| crystal | space group | case | functional | remark | result |
|---|---|---|---|---|---|
| Se–Ir pair (neutral atoms, isolated) | - | lowest electronic state found, classical scattering, repulsive part of the potential, vs. center-of-mass energy | scalar-relativistic CCSD(T) | not checked against measurements | transport cross-section σtr at E = 100 eV 4.74 Å²; transport cross-section σtr at E = 300 eV 3.15 Å²; transport cross-section σtr at E = 1000 eV 1.78 Å²; transport cross-section σtr at E = 3000 eV 0.990 Å² |
| a-InGaZnO (In:Ga:Zn = 4:1:1) | - | O atom (bonded to 3 In at 2.06 to 2.11 Å), quenched structure 1, no defects | r2SCAN | such values missed their lab check; a learned potential made the glass | ¹⁷O C_Q 4.76 MHz; electric-field-gradient (EFG) asymmetry η 0.34 |
| Si (elemental silicon) | Fd-3m, No. 227 | positive (interstitial-type) Frank partial with an B interstitial, Burgers vector 1/3⟨111⟩, line along ⟨110⟩, fault plane (111), core structure: 5/7 ring, with every atom fourfold, one defect per 15.4 Å of line | HSE06 on r2SCAN geometries | not checked against measurements | equilibrium charge state q at the dislocation core for EF = E_VBM + Eg/2 -1 e; stable q (bulk site, EF − EV = Eg/2) 1 e; core-site defect level (+1/-1) above bulk Ev 0.43 eV; ε(+1/-1) − E_VBM in the bulk 0.89 eV |
| oxidative attack of H2O2 on the Si–Ge bond of the SiH2F–GeH3 cluster model of SiGe in water | - | 3 additional explicit water molecules, 1 M etchant, stepwise oxidation | DLPNO-CCSD(T)/CBS//B3LYP-D4 plus ωB97M-V/SMD solvation | this method missed its lab check; ωB97M-V's barriers for Ge and SiGe are far above those from measured etch rates | ΔG‡(25 °C, largest rise from reactants or any earlier minimum) 84.6 kJ/mol; log10 of the per-bond transition state theory rate in s⁻¹ at 25 °C in 1 M etchant -2.0 |
| reaction Ru(EtCp)2(g) + 5 H2(g) → Ru(s) + 7 C2H4(g) | - | - | CCSD(T) with measured sublimation enthalpies | - | ΔH(298 K) of reaction 2.69 eV |
| amorphous Si4O5N2 | - | reaction Si-N + HF → Si-F + H-N of one molecule with one Si-N bond, at one 1.62 Å bond picked for a low transition state, with the attacked Si bonded to 3 N and 1 O, and the leaving N to 2 Si at an angle of 142° to the bond, in the product | r2SCAN+rVV10 | a learned potential made the glass; the attacked bond doesn't fully break | r(Si_attacked–N_leaving) 1.73 Å; distance from the molecule-derived F to the attacked Si site 1.66 Å; distance of the transferred hydrogen atom from the molecule's fluorine atom 2.99 Å; distance d(N–H) between the leaving and transferred atoms 1.02 Å |
| 4H-carborundum | - | N-O pair (N_{C}–O_{C}), polytype 4H, defect charge +1, C position with 4-fold Si coordination at 1.89 Å | r2SCAN | - | Bader partial charge q on one silicon atom lying 3.7 Å from the defect center 2.09 e; Bader partial charge q on one carbon atom lying 3.7 Å from the defect center -2.74 e; Bader partial charge q on one carbon atom lying 3.8 Å from the defect center -2.73 e; average net Bader charge of 2 carbon atoms at a distance of 4.1 Å from the defect centre -2.73 e; Bader partial charge q on one carbon atom lying 4.4 Å from the defect center -2.74 e; Bader partial charge q on one carbon atom lying 4.8 Å from the defect center -2.67 e |
| quartz (silicon(IV) oxide) | P3_221, No. 154 | P hopping between interstitial positions, path: the lowest for long-range travel along one line, charge -1 | HSE06 | a rival form or path lies close; not checked against measurements | pressure derivative of the migration barrier, dE_m/dP -21.9 Å^3; strain derivative of the migration barrier for biaxial strain in the (001) plane (tensile positive) 94 meV/%; lowest (signed) strain coefficient of the migration energy among orientations, under uniaxial tension along [100] 26 meV/%; highest change in migration barrier per unit tensile strain over all orientations, uniaxial stress along [100] 62 meV/% |